DFT results

Q: What does transition-state theory on optB88-vdW//r²SCAN+rVV10 give for the reaction O-H* + MoO2Br2 → O-MoO2Br* + HBr at a full inhibitor layer of bis(dimethylamino)dimethylsilane (bound by SiMe2(NMe2)2 + H* → SiC4H12N* + C2H7N; 2.1 per nm²) on amorphous SiO2 with 4.1×10¹⁴ OH/cm² (surface cell area 1.45 nm², p = 10 Pa) (remark: not checked against measurements; an unconfirmed saddle; one patch of a glass that a learned potential made; the slab has a lower form; with estimated vibrations)?
A: The Arrhenius activation energy referenced to the adsorbed state at 400 °C is 0.81 eV, the lg(k/s⁻¹) for the reaction starting from the adsorbed state, 400 °C is 7.2, the decadic logarithm of the reverse reaction rate constant, k in s⁻¹, at 400 °C is 10.5 and the log10 of the reactive sticking probability at 400 °C is -4.9.

Q: What does transition-state theory on rev-vdW-DF2//r²SCAN+rVV10 give for the reaction Hf(NMe2)4 → C8H23HfN4* + H* (by C-H scission; Hf(NMe2)4 = tetrakis(dimethylamido)hafnium) at a full inhibitor layer of p-toluidine (bound by toluidine → C7H8N* + ½ H2; 2.0 per nm²), less one molecule per cell, on bare W(110) (1.48 nm² cell, gas at 10 Pa) (remark: not checked against measurements; with estimated vibrations)?
A: The Arrhenius activation energy referenced to the adsorbed state at 250 °C is 0.33 eV, the lg(k/s⁻¹) for the reaction starting from the adsorbed state, 250 °C is 9.9, the decadic logarithm of the reverse reaction rate constant, k in s⁻¹, at 250 °C is -0.3 and the log10 of the reactive sticking probability at 250 °C is -5.9.

Q: What does transition-state theory on HSE06-D3(BJ)//r²SCAN+rVV10 give for the reaction N-H* + Ru(tmm)(CO)3 → N-Ru(CO)3(tmm·H)* (Ru(tmm)(CO)3 = tricarbonyl(trimethylenemethane)ruthenium) at a full inhibitor layer of benzoic acid (bound by PhCOOH + NH2* → C7H5O2* + NH3; 4.3 per nm²) on amorphous Si3N4 with 4.3 NH2 and 4.3 NH per nm² (1.16 nm² cell, gas at 10 Pa) (remark: not checked against measurements; from a constrained structure, not a true saddle; its edge-sharing tetrahedra may be unusually reactive; one patch of a glass that a learned potential made; the slab has a lower form; with estimated vibrations)?
A: The Arrhenius activation energy referenced to the adsorbed state at 250 °C is 5.30 eV, the lg(k/s⁻¹) for the reaction starting from the adsorbed state, 250 °C is -37.9 and the log10 of the reactive sticking probability at 250 °C is -51.3.

Task: estimate the transition-state theory on r²SCAN+rVV10 result for the reaction O-H* + Hf(NMe2)4 → O-Hf(NMe2)3* + HNMe2 (Hf(NMe2)4 = tetrakis(dimethylamido)hafnium) at a full inhibitor layer of acetic acid (bound by AcOH + OH* → C2H3O2* + H2O; 5.4 per nm²) on amorphous Al2O3 with 7.2 OH per nm² (1.11 nm² cell, gas at 10 Pa) (remark: not checked against measurements; one patch of a glass that a learned potential made; the reference layer relaxed to a lower form; the slab has a lower form; with estimated vibrations).
Answer: Arrhenius activation energy referenced to the adsorbed state at 250 °C 2.08 eV, log10 of the attempt frequency for reaction from the adsorbed state in s⁻¹ at 250 °C 13.1, lg(k/s⁻¹) for the reaction starting from the adsorbed state, 250 °C -6.9 and log10 of the reactive sticking probability at 250 °C -20.6

Q: What does transition-state theory on optB88-vdW//r²SCAN+rVV10 give for the reaction Ru(EtCp)(NC4H4) → Ru(EtCp)* + NC4H4* (Ru(EtCp)(NC4H4) = (ethylcyclopentadienyl)(pyrrolyl)ruthenium) at a full inhibitor layer of acetylacetone (enol) (bound by Hacac → C5H7O2* + ½ H2; 2.5 per nm²), less one molecule per cell, on clean Ru(0001) (surface cell area 1.57 nm², p = 10 Pa) (remark: not checked against measurements; the inhibitors move aside, over an unknown barrier; with estimated vibrations)?
A: The Arrhenius activation energy referenced to the adsorbed state at 250 °C is 0.19 eV, the lg(k/s⁻¹) for the reaction starting from the adsorbed state, 250 °C is 11.3, the decadic logarithm of the reverse reaction rate constant, k in s⁻¹, at 250 °C is 7.8 and the log₁₀ of the forward reaction rate per surface site (s⁻¹) at 250 °C, back reaction ignored is 4.2.